First-principles data

## Ca2TeSe (space group No. 129)
GGA-PBEsol results
formation energy: -1.82 eV per atom

## CoPt2Ni (space group No. 47), +3% biaxial strain in the (100) plane
PET-OMat-S (machine-learned potential) results
energy relative to the unstrained cell: 26.94 meV/atom
mean in-plane stress, positive in tension: 10.47 GPa

## CsBa (space group C2/m), -0.5% uniaxial strain along [010]
GGA-PBEsol results
lattice constant a: 9.447 Å
lattice constant b: 28.23 Å
lattice constant c: 4.586 Å
density: 2.936 g/cm³
mean distance to the nearest neighbour: 4.480 Å
shortest distance from Cs to its first shell of neighbours: 4.402 Å

## Ge5Si9 (space group No. 160), -1% biaxial strain in the (10-10) plane
GGA-PBEsol results
lattice constant c: 66.08 Å
density: 3.544 g/cm³
mean distance to the nearest neighbour: 2.358 Å
shortest distance from Ge to its first shell of neighbours: 2.373 Å
longest distance from Ge to its first shell of neighbours: 2.429 Å
strain normal to the (10-10) plane: 0.548 %

## zinc blende AlP, +2.25% biaxial strain in the (001) plane, other dimensions held
RPBE results
energy relative to the unstrained cell: 11.35 meV/atom
mean in-plane stress, positive in tension: 3.691 GPa

## SrTi2SnO6 (space group No. 123)
MACE-MPA-0 (machine-learned potential) results
formation energy: -2.82 eV per atom

## FeCu3 (space group No. 123), -1.2% biaxial strain in the (001) plane
GGA-PBEsol results
strain normal to the (001) plane: 1.597 %

## HfTiW4 (space group No. 216), +1.5% shear strain between [001] and [110]
r²SCAN results
density of states within about 0.2 eV of the Fermi level: 0.379 states/eV per atom
energy relative to the unstrained cell: 1.317 meV/atom
shear stress: 1.617 GPa

## InAl7N8 (space group Cm), on the lattice of GaAl7N8
GGA-PBEsol results
theoretical band gap: 3.40 eV

## InSe, sheet
LDA results
theoretical smallest direct gap: 1.816 eV

## CuGaSeTe (space group No. 8)
PBE+SOC results
density of states within about 0.4 eV of the Fermi level: 0.433 states/eV per atom

## VNbO4 (space group No. 7), -0.8% biaxial strain in the (001) plane
GGA-PBEsol results
density of states within about 0.4 eV of the Fermi level: 0.408 states/eV per atom
spin polarisation near the Fermi level: 69.47 %
largest spin moment on one atom: 1.616 μB
energy relative to the unstrained cell: 1.809 meV/atom
mean in-plane stress, positive in tension: -2.942 GPa

## marcasite-type NiSb2, +2.4% biaxial strain in the (001) plane
GGA-PBEsol results
density of states within about 0.2 eV of the Fermi level: 0.488 states/eV per atom

## SnGe3Si2N8 (space group Pm), +1% biaxial strain in the (001) plane
HSE06@PBE results
theoretical smallest direct gap: 3.893 eV

## In4PAs3 (space group No. 25)
LDA results
formation energy: -0.21 eV per atom

## Sn2STe (space group No. 8), -3% uniaxial strain along [100]
GGA-PBE results
volume: 28.4 Å³ per atom